{"formula": "non-crystalline In–Ga–Zn oxide with [In]:[Ga]:[Zn] = 1:3:2", "case": "In atom (with a share of the trapped electrons; neighbours O at 2.12, 2.15, 2.20 and 2.25 Å; nearest metal Ga at 2.64 Å; 2.21 Å from the defect) at an O vacancy (charge 0; the missing O was bonded to 3 In and 1 Ga; nearest metals Ga at 1.7 Å, In at 2.2 Å, In at 2.5 Å, In at 2.6 Å and Zn at 3.1 Å)", "xc": "LAK ΔSCF on r²SCAN geometries", "remark": "not checked against measurements; a learned potential made the glass", "core-electron binding energy shift ΔCEBE of In 3d from the In mean in the defect-free film [eV]": -0.44}
{"formula": "InGaZnO4 (amorphous, low density, 5.53 g/cm³)", "case": "In atom (neighbours O at 2.10, 2.13, 2.14 and 2.19 Å; H at 1.83 Å; nearest metal Zn at 2.99 Å; 1.83 Å from the defect) at an O vacancy holding two H (charge +2; as one H on metal and a hydroxyl; the missing O was bonded to 2 In and 2 Zn; nearest metals In at 1.9 Å, In at 2.1 Å, Zn at 2.4 Å, Zn at 3.1 Å and Ga at 3.6 Å)", "xc": "r²SCAN ΔSCF", "remark": "not checked against measurements; a learned potential made the glass; without the cell's charged background, about 0.2 eV higher per unit of positive charge", "core-electron binding energy shift ΔCEBE of In 3d from the In mean in the defect-free film [eV]": 0.74}
{"formula": "bixbyite In2O3", "sg": "Ia-3", "case": "point defect Ti_In, charge +1, on the In site with 6 O at 2.13 to 2.23 Å, atom: In with 6 O at 2.16 to 2.28 Å, 3.4 Å from the defect", "xc": "PBEsol ΔSCF on r²SCAN geometries", "remark": "such values missed their lab check, which had only other elements", "In 3d XPS chemical shift vs. the equivalent site in the defect-free crystal [eV]": 0.38, "In 3d core-level shift with respect to the site-averaged pristine bulk value [eV]": 0.34}
{"formula": "non-crystalline In–Ga–Zn oxide with [In]:[Ga]:[Zn] = 4:1:1", "case": "In atom (neighbours O at 2.13, 2.22, 2.25, 2.27 and 2.36 Å; H at 1.91 Å; nearest metal Ga at 3.17 Å; 1.91 Å from the defect) at an O vacancy holding one H (charge +1; as H on metal; the missing O was bonded to 3 In and 1 Ga; nearest metals In at 2.1 Å, Ga at 2.2 Å, In at 2.3 Å, In at 2.7 Å and Zn at 3.0 Å)", "xc": "r²SCAN ΔSCF", "remark": "not checked against measurements; a learned potential made the glass; without the cell's charged background, about 0.2 eV higher per unit of positive charge", "core-electron binding energy shift ΔCEBE of In 3d from the In mean in the defect-free film [eV]": 0.49}
{"formula": "non-crystalline In–Ga–Zn oxide with [In]:[Ga]:[Zn] = 2:1:1", "case": "metal with a share of the trapped electrons at an O vacancy holding one H (charge -1; with two electrons trapped on metals)", "xc": "HSE06 ΔSCF on r²SCAN geometries", "remark": "not checked against measurements; a learned potential made the glass; without the cell's charged background, about 0.2 eV higher per unit of positive charge; most sites may ionize in a larger cell; some sites aren't minima in HSE06; some sites include a lasting rearrangement of the glass; most sites are probably less stable than at charge +1", "average In 3d binding energy shift for 17 sites occupied by In, with respect to the In average in the defect-free film [eV]": -0.53, "minimum In 3d core-level binding-energy shift over 17 In sites (relative to the In mean in the defect-free film) [eV]": -0.94, "highest In 3d core-level shift among 17 In sites, relative to the mean In 3d binding energy of the defect-free film [eV]": -0.17, "In 3d XPS binding-energy shift from the element's average in the defect-free film (mean over the 4 sites 3-fold coordinated by O) [eV]": -0.60, "In 3d XPS binding-energy shift from the element's average in the defect-free film (mean over the 10 sites 4-fold coordinated by O) [eV]": -0.45}
{"formula": "amorphous Al2O3 on bixbyite In2O3(001)", "case": "In atom (bonded to 5 O at 2.08 to 2.25 Å; 2.5 Å from the defect's centre; 0.7 Å into the bixbyite In2O3 from the interface) at an O vacancy with added 2 F (charge 0; 0.8 Å into the amorphous Al2O3 from the interface) in a stack", "xc": "r²SCAN ΔSCF on HSE06 geometries", "remark": "atoms' shifts narrowly missed their lab check; one small model of the interface; includes a wider rearrangement of the stack", "core-level In 3d binding-energy shift (relative to the mean line inside the bixbyite In2O3 without the defect) [eV]": 0.49}
{"formula": "non-crystalline In–Ga–Zn oxide with [In]:[Ga]:[Zn] = 10:1:1", "case": "In atom (neighbours O at 2.06, 2.09, 2.12, 2.15 and 2.17 Å; nearest metal In at 3.23 Å; 3.88 Å from the defect) at interstitial H (charge +1; as a hydroxyl; nearest metals Ga at 2.4 Å, In at 2.6 Å, In at 2.9 Å, In at 3.1 Å and In at 3.3 Å)", "xc": "r²SCAN ΔSCF", "remark": "not checked against measurements; a learned potential made the glass; includes a lasting rearrangement of the glass; without the cell's charged background, about 0.2 eV higher per unit of positive charge", "core-electron binding energy shift ΔCEBE of In 3d from the In mean in the defect-free film [eV]": 0.15}
{"formula": "non-crystalline In–Ga–Zn oxide with [In]:[Ga]:[Zn] = 3:1:1", "case": "In atom (with a share of the trapped electrons; neighbours O at 2.13, 2.18 and 2.34 Å; nearest metal Zn at 2.61 Å; 2.87 Å from the defect) at interstitial H (charge -1; as a hydroxyl; nearest metals In at 2.7 Å, In at 2.8 Å, In at 2.9 Å, Ga at 2.9 Å and Zn at 3.1 Å)", "xc": "HSE06 ΔSCF on r²SCAN geometries", "remark": "not checked against measurements; a learned potential made the glass; it may ionize in a larger cell; metals trap two of the electrons, and in HSE06 such forms are almost never as stable as charge +1; includes a lasting rearrangement of the glass; without the cell's charged background, about 0.2 eV higher per unit of positive charge", "core-electron binding energy shift ΔCEBE of In 3d from the In mean in the defect-free film [eV]": -0.77}
{"formula": "amorphous SiO2 on amorphous InGaZnO4", "case": "In atom (bonded to 6 O at 2.11 to 2.26 Å; 2.5 Å from the defect's centre; 6.5 Å into the amorphous InGaZnO4 from the interface) at an O vacancy with added H (charge +3; 6.3 Å into the amorphous InGaZnO4 from the interface) in a stack", "xc": "PBEsol ΔSCF on HSE06 geometries", "remark": "atoms' shifts narrowly missed their lab check; one small model of the interface; includes a wider rearrangement of the stack; atoms move off their sites; the passivant doesn't stay bonded at the defect", "In 3d BE shift vs. the same atom without the defect [eV]": 0.76, "initial-state term of ΔE_B(In 3d) relative to the same atom in the defect-free model [eV]": 0.76, "final-state term of ΔE_B(In 3d) relative to the same atom in the defect-free model [eV]": 0.00}
{"formula": "amorphous InGaO_x (In/Ga = 3/1)", "case": "In atom (neighbours O at 2.05, 2.13, 2.14, 2.25, 2.31 and 2.31 Å; nearest metal Ga at 3.14 Å), undefected host, quenched structure no. 1", "xc": "r²SCAN ΔSCF", "remark": "not checked against measurements; a learned potential made the glass", "core-electron binding energy shift ΔCEBE of In 3d from the In mean in the defect-free film [eV]": 0.22}
{"formula": "amorphous HfO2 on an amorphous In2O3 substrate", "case": "In atom (bonded to 5 O at 2.05 to 2.26 Å; 2.8 Å from the defect's centre; 2.4 Å into the amorphous In2O3 from the interface) at an O vacancy with added NH (charge +4; 1.3 Å into the amorphous In2O3 from the interface) in a stack", "xc": "HSE06 ΔSCF", "remark": "atoms' shifts narrowly missed their lab check; one small model of the interface; includes a wider rearrangement of the stack; atoms move off their sites; the passivant doesn't stay bonded at the defect", "In 3d BE shift vs. the same atom without the defect [eV]": 0.73}
{"formula": "amorphous InGaO_x (In/Ga = 1/1)", "case": "In atom (neighbours O at 2.00, 2.05 and 2.14 Å; H at 1.71 Å; nearest metal In at 3.19 Å; 1.71 Å from the defect) at interstitial H (charge -1; as H on metal; nearest metals In at 1.7 Å, In at 2.0 Å, Ga at 3.2 Å, Ga at 3.5 Å and In at 3.5 Å)", "xc": "HSE06 ΔSCF on r²SCAN geometries", "remark": "not checked against measurements; a learned potential made the glass; usually not the lowest form at this charge; includes a lasting rearrangement of the glass; without the cell's charged background, about 0.2 eV higher per unit of positive charge", "core-electron binding energy shift ΔCEBE of In 3d from the In mean in the defect-free film [eV]": -0.01}
{"formula": "non-crystalline In–Ga–Zn oxide with [In]:[Ga]:[Zn] = 2:2:1", "case": "In atom (neighbours O at 2.11, 2.15, 2.16, 2.18 and 2.18 Å; nearest metal Ga at 3.06 Å), undefected host, quenched structure no. 2", "xc": "r²SCAN ΔSCF", "remark": "not checked against measurements; a learned potential made the glass", "core-electron binding energy shift ΔCEBE of In 3d from the In mean in the defect-free film [eV]": 0.36}
{"formula": "(110) In0.5Ga0.5As capped with Al2O3", "case": "In atom (bonded to 4 As at 2.65 to 2.68 Å; 2.6 Å into the In0.5Ga0.5As from the interface) in a stack", "xc": "PBEsol ΔSCF on HSE06 geometries", "remark": "atoms' shifts narrowly missed their lab check; one small model of the interface; the alloy is an ordered stand-in", "In 3d CLS vs. mean BE inside In0.5Ga0.5As [eV]": 0.01, "initial-state component of the indium 3d chemical shift from the mean peak position inside the In0.5Ga0.5As [eV]": -0.02, "final-state term of ΔE_B(In 3d) relative to the mean line in the In0.5Ga0.5As interior [eV]": 0.03}
{"formula": "amorphous InGaO_x (In/Ga = 1/5)", "case": "In atom (neighbours O at 2.07, 2.12, 2.13, 2.14, 2.26 and 2.64 Å; nearest metal Ga at 3.03 Å; 2.43 Å from the defect) at interstitial H (charge +1; as a hydroxyl; nearest metals In at 2.4 Å, Ga at 2.5 Å, In at 2.6 Å, Ga at 3.0 Å and Ga at 3.4 Å)", "xc": "LAK ΔSCF on r²SCAN geometries", "remark": "not checked against measurements; a learned potential made the glass; without the cell's charged background, about 0.2 eV higher per unit of positive charge", "core-electron binding energy shift ΔCEBE of In 3d from the In mean in the defect-free film [eV]": 0.01}
{"formula": "non-crystalline In–Ga–Zn oxide with [In]:[Ga]:[Zn] = 2:3:1", "case": "In atom (with a share of the trapped electrons; neighbours O at 2.12, 2.15, 2.23 and 2.42 Å; nearest metal In at 2.95 Å; 1.82 Å from the defect) at an O vacancy holding one H (charge -1; as H on metal; the missing O was bonded to 2 In, 1 Ga and 1 Zn; nearest metals In at 1.5 Å, In at 1.8 Å, In at 2.6 Å, In at 2.8 Å and Ga at 3.4 Å)", "xc": "r²SCAN ΔSCF", "remark": "not checked against measurements; a learned potential made the glass; metals trap two of the electrons, and in HSE06 such forms are almost never as stable as charge +1; without the cell's charged background, about 0.2 eV higher per unit of positive charge", "core-electron binding energy shift ΔCEBE of In 3d from the In mean in the defect-free film [eV]": 0.21}
{"formula": "amorphous InZnO_x (In/Zn = 1/2)", "case": "In atom (neighbours O at 2.09, 2.11, 2.12, 2.18 and 2.24 Å; nearest metal Zn at 2.83 Å), undefected host, quenched structure no. 1", "xc": "r²SCAN ΔSCF", "remark": "not checked against measurements; a learned potential made the glass", "core-electron binding energy shift ΔCEBE of In 3d from the In mean in the defect-free film [eV]": -0.20}
{"formula": "non-crystalline In–Ga–Zn oxide with [In]:[Ga]:[Zn] = 3:1:2", "case": "In atom (with a share of the trapped electrons; neighbours O at 2.22, 2.30, 2.31 and 2.42 Å; nearest metal Ga at 2.57 Å; 2.07 Å from the defect) at an O vacancy holding one H (charge -1; as H on metal; the missing O was bonded to 2 In, 1 Ga and 1 Zn; nearest metals Ga at 1.9 Å, Zn at 1.9 Å, In at 2.1 Å, In at 2.3 Å and In at 3.7 Å)", "xc": "HSE06 ΔSCF on r²SCAN geometries", "remark": "not checked against measurements; a learned potential made the glass; metals trap two of the electrons, and in HSE06 such forms are almost never as stable as charge +1; without the cell's charged background, about 0.2 eV higher per unit of positive charge", "core-electron binding energy shift ΔCEBE of In 3d from the In mean in the defect-free film [eV]": 0.11}
{"formula": "non-crystalline In–Ga–Zn oxide with [In]:[Ga]:[Zn] = 3:2:1", "case": "random atom, no defects", "xc": "LAK ΔSCF on r²SCAN geometries", "remark": "not checked against measurements; a learned potential made the glass", "maximum ΔE_B(In 3d) over 4 sites, referenced to the mean for In in the defect-free film [eV]": 0.29, "site-to-site variation (1σ) in the In 3d core-level shift across 4 sites [eV]": 0.19, "site-averaged O 1s CLS (16 sites, site BE minus mean O BE in the defect-free film) [eV]": -0.23, "O 1s core-level binding energy shift relative to the O average in the defect-free film (minimum over 16 sites) [eV]": -0.77, "maximum ΔE_B(O 1s) over 16 sites, referenced to the mean for O in the defect-free film [eV]": 0.26, "site-to-site variation (1σ) in the O 1s core-level shift across 16 sites [eV]": 0.33}
{"formula": "amorphous Al2O3 on amorphous InGaZn4O7", "case": "In atom (bonded to 4 O at 2.05 to 2.17 Å; 5.0 Å into the amorphous InGaZn4O7 from the interface) in a stack", "xc": "PBEsol ΔSCF on HSE06 geometries", "remark": "atoms' shifts narrowly missed their lab check; one small model of the interface", "ΔBE(In 3d) vs. the amorphous InGaZn4O7 interior mean [eV]": 0.19, "initial-state component of the indium 3d chemical shift from the mean peak position inside the amorphous InGaZn4O7 [eV]": 0.17, "In 3d final-state shift vs. the mean BE inside the a-InGaZn4O7 layer [eV]": 0.02}
{"formula": "non-crystalline In–Ga–Zn oxide with [In]:[Ga]:[Zn] = 5:1:6", "case": "In atom (neighbours O at 2.04, 2.08, 2.17, 2.17 and 2.27 Å; nearest metal Zn at 3.06 Å), undefected host, quenched structure no. 1", "xc": "r²SCAN ΔSCF", "remark": "not checked against measurements; a learned potential made the glass", "core-electron binding energy shift ΔCEBE of In 3d from the In mean in the defect-free film [eV]": 0.00}
{"formula": "amorphous InZnO_x (In/Zn = 1/1)", "case": "In atom (neighbours O at 2.14, 2.17, 2.25, 2.32 and 2.41 Å; H at 1.81 Å; nearest metal Zn at 3.06 Å; 1.81 Å from the defect) at an O vacancy holding two H (charge 0; as two H on metals; the missing O was bonded to 4 In; nearest metals In at 2.1 Å, In at 2.2 Å, In at 2.2 Å, In at 2.3 Å and Zn at 3.5 Å)", "xc": "HSE06 ΔSCF on r²SCAN geometries", "remark": "not checked against measurements; a learned potential made the glass", "core-electron binding energy shift ΔCEBE of In 3d from the In mean in the defect-free film [eV]": -0.11}